formula & space group & case & experiment & theory & remark & result \\
\hline
Ti3Nb3Al2C4 & P3m1 & - & - & DFT (LDA) & - & density of states within about 0.4 eV of the Fermi energy 0.326 states/eV per atom \\
Mg5In & P-62m & (10-10) surface, 14.4 Å film & - & DFT-PBE & - & calculated bandgap 0.00 eV \\
MgO & Fm-3m & (110) surface, 9.0 Å film & MgO (Fm-3m): mean surface energy = 1 J/m² (298 K, in vacuum or inert gas) & SevenNet-l3i5+D3(BJ) (machine-learned potential) & - & surface energy per unit area 2.62 J/m^2 \\
monoclinic Ir4Ni4Ge3Si5 & Pm, monoclinic & - & - & DFT-r2SCAN & - & density of states within about 0.4 eV of the Fermi energy 0.301 states/eV per atom \\
trigonal ZrSn3Se8 & P-3m1, trigonal & sheet, 2 monolayers & - & DFT (LDA) & - & EA 5.99 eV \\
triclinic Sb6SeTe8 & P1, triclinic & neutral Sb-site vacancy (site 1 of 6), 30-atom supercell & - & PBE+D3(BJ) & doubtful & net spin magnetic moment per cell 0.000 Bohr magnetons; highest spin magnetic moment among all atomic sites 0.000 Bohr magnetons \\
orthorhombic HfGeO4(100) & Cmmm, orthorhombic & 13.1 Å thick film & - & optB86b-vdW & - & EA 7.04 eV \\
In9AlGa2Se12 & P31m & - & - & MACE-MPA-0+D3(BJ) (machine-learned potential) & - & modulus of rigidity (Hill average) 15.65 GPa; isotropic Young's modulus in the Voigt–Reuss–Hill (VRH) scheme 40.13 GPa; max. Γ phonon freq. (computed cell) 327.4 cm⁻¹; ΔH_mix relative to In3GaSe4 (P3m1) and In3AlSe4 (P3m1) -2.807 meV atom⁻¹ \\
xenotime YPO4 & I41/amd & - & - & TPSS & - & average electron effective mass 1.52 m_0 \\
cubic NiCu2(111) & Fm-3m, cubic & 15.9 Å thick film & - & DFT-PBE & - & surface energy per unit area 1.02 J/m^2 \\
monoclinic SnPbSi3CGe4 & Cm, monoclinic & - & - & RPBE & doubtful: it includes the strain energy of another functional's geometry & ΔH_mix relative to Sn2Si3CGe4 (Cm) and Pb2Si3CGe4 (Cm) 26.89 meV atom⁻¹ \\
LaLuO3 & P21/m & (010) surface, 5.6 Å film & bulk LaLuO3 (perovskite, Pnma): optical gap = 5.6 eV & DFT-PBE & - & calculated bandgap 2.44 eV \\